First-principles data

Within RPBE on rescaled r2SCAN geometries, an Oᵢ center in cubic NbC (niobium(IV) carbide) (Fm3̄m, No. 225) (O kicks out one C and occupies its site, H₂O and H₂ partial pressures of 1 bar each, neglecting compound formation) (remark: not checked against measurements; the defect's cell may have distorted, which slightly raises its energy) is found to have a log₁₀ solubility of O (O/host atomic ratio) at 100 °C of -54.7, a log₁₀ solubility of O (O/host atomic ratio) at 400 °C of -30.6 and a log₁₀ solubility of O (O/host atomic ratio) at 800 °C of -19.2.